calcium titanium niobium oxide Ca2TiNbO6 (P2_1/m)
functional: r2SCAN+U
Nb quadrupolar coupling constant CQ (absolute value): 56.0 MHz
highest-frequency Nb NQR line: 9.31 MHz

sodium magnesium platinum oxide Na2MgPt2O6 (C2/m)
functional: DFT (r2SCAN)
Mg quadrupolar coupling constant CQ (absolute value): 6.60 MHz
highest-frequency Mg NQR line: 1.85 MHz

uranium nickel germanide UNi2Ge2 (I4/mmm)
functional: DFT (r2SCAN)
Ge quadrupolar coupling constant CQ (absolute value): 39.2 MHz
highest-frequency Ge NQR line: 6.53 MHz

MnNi9Zn2 intermetallic (P4/mmm)
functional: DFT (r2SCAN)
Zn quadrupolar coupling constant CQ (absolute value): 0.440 MHz
highest-frequency Zn NQR line: 0.132 MHz

La4NiGe (C2/c)
functional: DFT (r2SCAN)
Ge quadrupolar coupling constant CQ (absolute value): 29.8 MHz
highest-frequency Ge NQR line: 4.95 MHz

C12H24INaO6 (R-3)
functional: r2SCAN+rVV10
O quadrupolar coupling constant CQ (absolute value): 11.6 MHz
highest-frequency O NQR line: 3.16 MHz
I-site Vzz: -0.77 ×10²¹ V/m²
iodine electric field gradient (EFG) asymmetry parameter: 0.00
I quadrupolar coupling constant CQ (absolute value): 12.8 MHz
highest-frequency I NQR line: 3.83 MHz

BaSrYNbO6 (P-1)
functional: DFT (r2SCAN)
Sr quadrupolar coupling constant CQ (absolute value): 50.4 MHz
highest-frequency Sr NQR line: 8.29 MHz

barium palladium copper antimonide BaPdCuSb2 (P4/nmm)
functional: DFT (r2SCAN)
Pd quadrupolar coupling constant CQ (absolute value): 58.8 MHz
highest-frequency Pd NQR line: 17.6 MHz
Cu-site Vzz: -0.19 ×10²¹ V/m²
copper electric field gradient (EFG) asymmetry parameter: 0.00
Cu quadrupolar coupling constant CQ (absolute value): 1.01 MHz
highest-frequency Cu NQR line: 0.504 MHz

SrAu3Ga intermetallic (P6_3/mmc)
functional: DFT (r2SCAN)
Ga quadrupolar coupling constant CQ (absolute value): 11.6 MHz
highest-frequency Ga NQR line: 5.80 MHz

sodium molybdenum chloride NaMoCl6 (P4_2/m)
functional: r2SCAN+U+rVV10
Mo quadrupolar coupling constant CQ (absolute value): 7.40 MHz
highest-frequency Mo NQR line: 2.21 MHz

Cs2UOI5 (I4mm)
functional: r2SCAN+U
O quadrupolar coupling constant CQ (absolute value): 0.271 MHz
highest-frequency O NQR line: 0.081 MHz

Sr3Al2SbO9 (P-3m1)
functional: DFT (r2SCAN)
Sb quadrupolar coupling constant CQ (absolute value): 8.17 MHz
highest-frequency Sb NQR line: 2.45 MHz

ordered InSb0.5As0.5 (I-42d)
functional: r2SCAN+rVV10
Sb quadrupolar coupling constant CQ (absolute value): 17.5 MHz
highest-frequency Sb NQR line: 5.25 MHz
As-site Vzz: 1.06 ×10²¹ V/m²
arsenic electric field gradient (EFG) asymmetry parameter: 0.00
As quadrupolar coupling constant CQ (absolute value): 8.00 MHz
highest-frequency As NQR line: 4.00 MHz

Rb2NaSbCl6 (P2_1/c)
functional: r2SCAN+rVV10
Na quadrupolar coupling constant CQ (absolute value): 0.245 MHz
highest-frequency Na NQR line: 0.129 MHz
Sb-site Vzz: -0.52 ×10²¹ V/m²
antimony electric field gradient (EFG) asymmetry parameter: 0.71
Sb quadrupolar coupling constant CQ (absolute value): 6.76 MHz
highest-frequency Sb NQR line: 1.88 MHz

LiSbBr4 (P2/m)
functional: r2SCAN+rVV10
Sb quadrupolar coupling constant CQ (absolute value): 140 MHz
highest-frequency Sb NQR line: 41.7 MHz

ScTaVO6 (P42nm)
functional: r2SCAN+U
Ta quadrupolar coupling constant CQ (absolute value): 1335 MHz
highest-frequency Ta NQR line: 285 MHz
V-site Vzz: 8.16 ×10²¹ V/m²
vanadium electric field gradient (EFG) asymmetry parameter: 0.04
V quadrupolar coupling constant CQ (absolute value): 10.3 MHz
highest-frequency V NQR line: 2.20 MHz

ScTiAl (P63/mmc)
functional: DFT (r2SCAN)
Ti quadrupolar coupling constant CQ (absolute value): 18.6 MHz
highest-frequency Ti NQR line: 3.99 MHz
Al-site Vzz: 0.91 ×10²¹ V/m²
aluminum electric field gradient (EFG) asymmetry parameter: 0.00
Al quadrupolar coupling constant CQ (absolute value): 3.23 MHz
highest-frequency Al NQR line: 0.970 MHz

sodium lithium aluminum fluoride NaLiAlF5 (C2/c)
functional: DFT (r2SCAN)
Li quadrupolar coupling constant CQ (absolute value): 0.052 MHz
highest-frequency Li NQR line: 0.027 MHz
Al-site Vzz: 1.76 ×10²¹ V/m²
aluminum electric field gradient (EFG) asymmetry parameter: 0.43
Al quadrupolar coupling constant CQ (absolute value): 6.24 MHz
highest-frequency Al NQR line: 1.81 MHz

Na2BiAsTe4 (P2/m)
functional: r2SCAN+rVV10
As quadrupolar coupling constant CQ (absolute value): 9.81 MHz
highest-frequency As NQR line: 4.92 MHz

gadolinium cobalt silicide GdCoSi (P4/nmm)
functional: DFT (r2SCAN)
Co quadrupolar coupling constant CQ (absolute value): 51.4 MHz
highest-frequency Co NQR line: 11.0 MHz
Si-site Vzz: 0.52 ×10²¹ V/m²
silicon electric field gradient (EFG) asymmetry parameter: 0.00

HT-TiPtGe
functional: DFT (r2SCAN)
Ge quadrupolar coupling constant CQ (absolute value): 13.8 MHz
highest-frequency Ge NQR line: 2.26 MHz

K3TmSb2O6 (P-3m1)
functional: DFT (r2SCAN)
O quadrupolar coupling constant CQ (absolute value): 4.73 MHz
highest-frequency O NQR line: 1.41 MHz

CsNaTiS3 (C2/c)
functional: r2SCAN+rVV10
Na quadrupolar coupling constant CQ (absolute value): 0.789 MHz
highest-frequency Na NQR line: 0.422 MHz
Ti-site Vzz: 0.81 ×10²¹ V/m²
titanium electric field gradient (EFG) asymmetry parameter: 0.58
Ti quadrupolar coupling constant CQ (absolute value): 4.84 MHz
highest-frequency Ti NQR line: 1.00 MHz

Nb3CrMn2 (P4/mmm)
functional: DFT (r2SCAN)
Mn quadrupolar coupling constant CQ (absolute value): 5.03 MHz
highest-frequency Mn NQR line: 1.51 MHz